| crystal | symmetry | system | theory | remark | result |
|---|---|---|---|---|---|
| hydroxylated (1̄11) surface of monoclinic HfO₂ with 2.3 terminal and 2.3 bridging OH groups per nm² | - | C atom (bonded to H and 2 C; one of 5 alike) of intact adsorbed SiPh(OMe)3, at a coverage of 0.76/nm² | r²SCAN ΔSCF on r²SCAN+rVV10 geometries | not checked against measurements | core-level C 1s binding-energy shift (relative to C bonded to H and 2 C in gaseous SiPh(OMe)3, 1.39 and 1.39 Å from its heavy neighbours) -0.79 eV; initial-state part of the C 1s shift (relative to C bonded to H and 2 C in gaseous SiPh(OMe)3, 1.39 and 1.39 Å from its heavy neighbours) 0.11 eV; final-state (screening) part of the C 1s shift (relative to C bonded to H and 2 C in gaseous SiPh(OMe)3, 1.39 and 1.39 Å from its heavy neighbours) -0.90 eV |
| Si₃₆N₂₂C₂₈H₅₄ model of a-SiCN:H at 39 at% H | - | reaction Si-H + NH3 → Si-NH2 + H2 of one molecule with one Si-H bond, a single 1.49 Å bond taken as typical, Si under attack has 1 Si–H and 3 Si–C bonds, leaving H is bonded to 1 Si | rev-vdW-DF2 on r²SCAN+rVV10 geometries | not checked against measurements; the glass is a bond-switching model | energy of the molecule beside the bond before it reacts (relative to the free gas and the empty glass) 0.01 eV |
| the reaction Ru(EtCp)(dmpd)* → Ru(EtCp)* + dmpd* on Ru(0001) | - | dmpd: 2,4-dimethylpentadienyl | harmonic transition-state theory on optB88-vdW//rev-vdW-DF2 | the same calculation in rev-vdW-DF2 missed its lab check on barriers; an adsorbed state has a lower form, perhaps behind a barrier; only an estimate, as no saddle converged | log10 of the forward rate constant in s⁻¹ (200 °C) 4.6; log10 of the forward rate constant in s⁻¹ (300 °C) 6.0; log10 of the forward rate constant in s⁻¹ (400 °C) 7.0 |
| gas-phase dissociative ionization e⁻ + TiCp(OMe) → TiCp⁺ + OCH3 + 2 e⁻ | - | - | r²SCAN-D4//ωB97X-D3(BJ) | not checked against measurements | thermochemical threshold energy at 0 K 10.45 eV |
| initially bare NiAl(110), after adsorbing 4.3 F per nm² | - | reaction F(g) → F(surface), 0.92 nm² cell | r²SCAN+rVV10 | this method missed its lab check; a rebuilt layer, which a real surface needn't reach | mean reaction energy (from zero up to this coverage) -4.99 eV |
| I-atom loss on electron ionization of gaseous TeI₂ (products: TeI⁺ + I + 2 e⁻) | - | - | CCSD(T)//ωB97X-D3(BJ) | not checked against measurements | thermochemical threshold energy at 0 K 9.84 eV |
| alpha-quartz SiO₂ | - | F–P defect pair (F_O–P_Si), charge -2, atom: Si with 3 O at 1.67 to 1.72 Å, 1 F at 1.71 Å and 1 P at 2.44 Å, 1.2 Å from the defect | HSE06 ΔSCF on r²SCAN geometries | such values missed their lab check; the frozen core may make Si's shifts 10 to 20% too large | core-level Si 2p binding-energy shift (relative to the perfect crystal) -2.66 eV |
| short-circuited RhAl(001)/wz-Al₀.₆₇Sc₀.₃₃N(0001)/RhAl(001) heterostructure with each electrode terminated by its Al plane | - | 8-cation-layer monodomain film, minority cations ordered in zigzag chains, sharp interfaces, CsCl-structure RhAl electrodes strained to the film lattice | PBEsol with a finer k-mesh on r²SCAN+rVV10 geometries | the same calculation in HSE06 missed its lab check; the electrode is strained by up to 5.3%; a band edge may be pinned at the Fermi level | electron barrier (interface that the polarization points away from) 0.25 eV; electron barrier (interface that the polarization points toward) 1.25 eV; hole barrier (interface that the polarization points away from) 2.70 eV; hole barrier (interface that the polarization points toward) 1.70 eV |
| amorphous In-Zn-O with In:Zn = 1:1 | - | O atom (bonded to 3 In and 1 Zn; to 4 In and 1 Zn without the defect; 3.78 Å from the defect) at interstitial H (charge -1; as H on metal; nearest metals Zn at 1.7 Å, In at 1.8 Å, Zn at 2.7 Å, Zn at 2.8 Å and Zn at 2.8 Å) | HSE06 on r²SCAN geometries | such values missed their lab check; a learned potential made the glass; usually not the lowest form at this charge | quadrupole coupling C_Q of ¹⁷O 3.78 MHz |
| a-Al₂O₃ (7.2 OH/nm²) | - | reaction O-[C3H7Cl2Si]* + MoO2Cl2 → O-MoOCl2(O[C3H7Cl2Si])* at a full inhibitor layer of trichloro(propyl)silane (bound by Si(nPr)Cl3 + H* → SiC3H7Cl2* + HCl; 2.7 per nm²), 1.11 nm² supercell, gas pressure 10 Pa | transition-state theory on optB88-vdW//r²SCAN+rVV10 | not checked against measurements; an unconfirmed saddle; one patch of a glass that a learned potential made; the product can fall back, so it assumes a further step that takes 1 s; the slab has a lower form; with estimated vibrations | log10 of the net rate per site in s⁻¹, ignoring competing reactions (250 °C) -4.7; log10 of the net rate per site in s⁻¹, ignoring competing reactions (400 °C) -6.7; log10 of the net rate per site in s⁻¹, ignoring competing reactions (550 °C) -8.0 |
| Mo | Im3̄m | relaxed [100] tensile loading at a fixed hydrostatic pressure of −2 GPa, stress and strain measured from equilibrium at that pressure | r²SCAN | - | stiffness of the softest long-wavelength acoustic wave (at 12.5% tensile strain) 11.1 GPa |
| the reaction chain-C6* → 2 CCC* on Al-terminated θ-CuAl2(001) | - | chain-C6: a chain of bare carbon atoms | rev-vdW-DF2 | not checked against measurements; the surface itself rearranges | reaction energy (each species adsorbed separately) 0.41 eV |
| β-Si₃N₄(0001) with NH₂ and NH coverages of 6.0 and 6.0 nm⁻² | - | band of the bend of NH bonded to Hf and Si (one mode per cell) at the reacting site after the step N-H* + Hf(NEtMe)4 → N-Hf(NEtMe)3* + HNEtMe, simulation cell of 1.5 nm² | r²SCAN+rVV10 | not checked against measurements; the product may have lower forms | infrared intensity (per cell, field normal to the surface) 140 km/mol |
| one added water molecule (whole or as two hydroxyls) in amorphous InGaZnO4 (cooled at 3 K/ps) | - | Fermi level at the conduction band minimum, against water vapour | HSE06 (relaxed in HSE06) | a learned potential made the glass; not checked against measurements, and a related check on crystals missed; without dispersion | standard deviation over sites beside voids of the formation energy (charge 0, as two hydroxyls) 0.29 eV; standard deviation over sites beside voids of the formation energy (charge 0, as a whole molecule) 0.19 eV |
| stepped (0001̄) surface of 4H-SiC (bilayer step height), all other surface sites capped by H | - | reaction Cl* + H* → HCl(g) (recombinative desorption) at an atom of a step's edge and the lower terrace's nearest (Si-Cl and C-H), surface supercell of 2.62 nm² | r²SCAN+rVV10 | the saddle may be that of another motion | zero-point correction to the activation barrier -0.18 eV |
| amorphous InGaZnO_x (In/Ga/Zn molar ratio 2/1/1) | - | In atom (with a share of the trapped electrons; neighbours O at 2.16, 2.21, 2.22 and 2.34 Å; nearest metal In at 2.83 Å; 3.59 Å from the defect) at interstitial H (charge -1; as a hydroxyl; nearest metals Zn at 2.3 Å, In at 2.6 Å, In at 2.7 Å, In at 3.0 Å and In at 3.0 Å) | r²SCAN | such values missed their lab check, which had only other elements; a learned potential made the glass; it may ionize in a larger cell; metals trap two of the electrons, and in HSE06 such forms are almost never as stable as charge +1 | quadrupole coupling C_Q of ¹¹⁵In -212 MHz; field-gradient asymmetry η 0.57 |